B3LYP-D4/C-PCM with no outer waters gives aqueous [TiO(C2O4)(OH)2]²⁻ (distorted square pyramidal, singlet, ligand bound by 2 carboxyl O; ligand, in any protonation state: oxalate) a distance from the most positive H to its bonded O atom of 0.968 Å, a zero-point energy of 140.9 kJ mol⁻¹ and a Ti coordination number of 5.